A Cl atom (in Cl3Nb; bonded to Nb, and to Si of the surface; one of 2 alike) of reacted NbCl5 (split into Cl3Nb (on Co and Si) and 2 × Cl (on Si)) on adsorbate-free CoSi₂(111) cut to expose an intact Si-Co-Si sandwich layer (coverage 0.91 per nm²) was studied in r²SCAN on r²SCAN+rVV10 geometries (remark: other products may be lower), where its ground-state partial charge on Cl from Bader analysis equals -0.68 e, its QTAIM charge of Cl in the presence of the core hole, including the hole's charge equals -0.08 e and its increase in the adsorbate's Bader electron population with the core hole (an overestimate of the charge transfer) equals 0.62. Within r²SCAN on r²SCAN+rVV10 geometries, a Cl atom (bonded to Ti; one of 2 alike) of intact adsorbed TiCl4 on hydroxylated monoclinic ZrO₂ (-111) facet with 4.5 μ-OH groups per nm² (coverage 0.75 per nm²) (remark: a bond of the surface opens) is found to have a ground-state partial charge on Cl from Bader analysis of -0.56 e, a QTAIM charge of Cl in the presence of the core hole, including the hole's charge of 0.08 e, an increase in the adsorbate's Bader electron population with the core hole (an overestimate of the charge transfer) of 0.27 and an initial-state Cl 2p3/2 CLS range over like atoms (max − min) of 0.25 eV. Within r²SCAN on r²SCAN+rVV10 geometries, a Cl atom (bonded to Cl, and to Al of the surface) of intact adsorbed Cl2 on F-terminated amorphous Al₂O₃ (7.2 F nm⁻²) (coverage 0.90 per nm²) (remark: one small patch, and a learned potential made the glass; the surface is metastable, as it has a lower form; less sure, as electrons probably drifted into a level that the hole pulls down) is found to have a QTAIM charge of Cl in the presence of the core hole, including the hole's charge of 0.35 e and an increase in the adsorbate's Bader electron population with the core hole (an overestimate of the charge transfer) of 0.32. A Cl atom (in Cl2MoO; bonded to Mo, and to Ir of the surface) of the adsorbed product of the step MoO2Cl2 → MoOCl2* + O* on adsorbate-free Ir (111) facet (coverage 0.98 per nm²) was studied in r²SCAN on r²SCAN+rVV10 geometries (remark: the product may have lower forms), where its ground-state partial charge on Cl from Bader analysis equals -0.42 e, its QTAIM charge of Cl in the presence of the core hole, including the hole's charge equals 0.01 e and its increase in the adsorbate's Bader electron population with the core hole (an overestimate of the charge transfer) equals 0.74.